Computed values

β-Si₃N₄(0001) with NH₂ and NH coverages of 6.0 and 6.0 nm⁻², band of the symmetric N-H stretch of hydrogen-bonded NH2 bonded to Hf and Si (one mode per cell) at the reacting site after the step N-H* + HfCl4 → N-HfCl3* + HCl, simulation cell of 1.5 nm² by PBEsol (remark: not checked against measurements; the product may have lower forms; rough, from few k-points) → infrared intensity (per cell, summed over both in-plane directions) 190 km/mol
atomic I adsorbed on Ru(0001) precovered with 1.9 chd per nm², 1.59 nm² cell, chd: 1,3-cyclohexadiene by optB88-vdW//rev-vdW-DF2 (remark: the same calculation in rev-vdW-DF2 missed its lab check on clean surfaces; the clean surface's cell may differ in width) → change in adsorption energy from the clean surface (positive if weaker) 0.03 eV
nonpolar orthorhombic Pbcn ZrO₂ co-doped with 6.25% Sc on the cation sublattice and 3.12% Cl on the anion sublattice, relaxed lattice parameters and positions (zero stress), one Zr₃₀Sc₂O₆₂Cl₂ SQS, no configurational averaging by PBEsol (remark: not checked against measurements) → shortest edge of the pseudocubic cell 5.023 Å, middle edge of the pseudocubic cell 5.214 Å, longest edge of the pseudocubic cell 5.661 Å
hydroxylated (1̄11) surface of monoclinic HfO₂, bearing 2.3 terminal and 2.3 bridging OH groups per square nanometre, reaction O-H* + O-Ti(OiPr)3* → (O)2Ti(OiPr)2* + iPrOH (later ligand exchange; following O-H* + Ti(OiPr)4 → O-Ti(OiPr)3* + iPrOH; the grafted Ti is bonded to two O of the surface), surface supercell of 1.31 nm² by transition-state theory on rev-vdW-DF2//r2SCAN+rVV10 (remark: r2SCAN+rVV10 missed its lab check on barriers; a higher saddle may lie on the way; a lower path may exist; the products lie above the transition state) → log10 of the rate constant of crossing the barrier in s⁻¹ (100 °C) -5.9, log10 of the rate constant of crossing the barrier in s⁻¹ (200 °C) -2.0, log10 of the rate constant of crossing the barrier in s⁻¹ (300 °C) 0.5, log10 of the rate constant of crossing the barrier in s⁻¹ (400 °C) 2.3
the aqueous cleavage of the Si-H bond of Si(SiH3)2(OH)-H (a cluster model of silicon) by NH2O⁻, 3 further explicit waters, etchant at 1 mol/L, associative path by r2SCAN-D4/SMD//B3LYP-D4 (remark: this method missed its lab check) → Gibbs energy barrier at 25 °C (largest rise from the reactants or any minimum reached first) 46.6 kJ/mol, log10 of the Eyring rate per bond in s⁻¹ (25 °C, 1 mol/L of etchant) 4.6
an extra Zn atom in amorphous Pd80Si20, relaxed from the largest voids, mean over sites by r2SCAN (remark: a learned potential made the glass) → Bader charge of Zn (at rest) 0.53 e, Bader volume of Zn (at rest) 10.7 Å³, magnetic moment of Zn (at rest) 0 μB, distance from Zn to its nearest atom (at rest) 2.42 Å
wurtzite GaN (space group P6₃mc), Fe_Ga–Ca_Ga, charge +1, spin 5/2, about Cs symmetry, nucleus: Ga with 4 N at 1.91 to 1.96 Å, 3.23 Å from the atom with the most spin, mean of 2 alike by PBEsol on HSE06 geometries (remark: the ground state is unsure; not a gapped ground state in this method; the isotropic part lacks core polarization) → isotropic ⁶⁹Ga hyperfine coupling a 12.7 MHz, axial ⁶⁹Ga hyperfine coupling b (A∥ = a + 2b) 2.25 MHz
Nb (space group Im3̄m), freestanding nanowire (growth direction [100], diameter 0.46 nm), 3 atoms in one repeat length by PBEsol on rescaled r2SCAN geometries (remark: functionals differ widely on its moments) → largest atomic magnetic moment 0.00 μB